Compound; Symmetry; Theory; Static refractive index n(0); ε_inf; Refractive index at a wavelength of 589 nm; Long-wavelength refractive-index anisotropy; Birefringence Δn at 589 nm; Constringence
Be2(BO3)Cl; R-3c, rhombohedral; r2SCAN shifted to the HSE06 gap; 1.58; 2.50; 1.59; 0.025; 0.027; 69
Rb2NaUF8; I-4m2, tetragonal; r2SCAN+U shifted to the HSE06 gap; 1.50; 2.24; 1.51; 0.008; 0.009; 51